Task: estimate the SevenNet-0 (machine-learned potential) result for Fe<sub>7</sub>Ni<sub>9</sub> intermetallic (I4/mmm) (remark: not the ground state; doubtful: it relaxed to a cell whose proportions differ from the given one's by over 8%).
Answer: C<sub>44</sub> 71.84 GPa and Poisson's ratio (Voigt–Reuss–Hill average) 0.344

Q: What does DFT-HSE06 give for Ta2FeSi2 (P4/mbm)?
A: The computed band gap is 0.0 eV.

Task: estimate the DFT (LDA) result for C<sub>14</sub>H<sub>8</sub>S<sub>2</sub> (P2<sub>1</sub>/c) (remark: doubtful).
Answer: m<sub>e</sub>* 2.41 m0

Task: estimate the EAM (force field) result for Pd<sub>8</sub>Ag intermetallic (I4/mmm) (+3.6% (001) biaxial strain).
Answer: cell volume per atom 15 Å^3/atom

Task: estimate the DFT-PBEsol result for tin manganese rhenium oxide (Sn<sub>2</sub>MnReO<sub>6</sub>) (Fm-3m) (remark: doubtful).
Answer: N(E) within ~0.2 eV of E<sub>F</sub> 0.376 states/eV per atom, spin polarization P close to the Fermi level -12.27 % and largest local magnetic moment (spin contribution) 3.011 Bohr magnetons

Q: What does DFT-r2SCAN give for HfTiVTa2C5 (Pm) (+2.4% biaxial strain in the (001) plane, other dimensions held)?
A: The nearest-neighbor distance averaged over all atoms is 2.193 Å, the smallest first-neighbour distance of vanadium is 2.036 Å and the d<sub>max</sub> from V to its first coordination shell is 2.383 Å.

Q: What does MACE-MPA-0 (machine-learned potential) give for lanthanum mercury oxide (La<sub>3</sub>HgO) (Pm-3m)?
A: The incompressibility is 68 GPa.

Q: What does DFT (LDA) give for ordered MoSe<sub>0.25</sub>Te<sub>1.75</sub> (P3m1) (-1.2% (0001) biaxial strain)?
A: The m<sub>e</sub>* is 0.45 m0.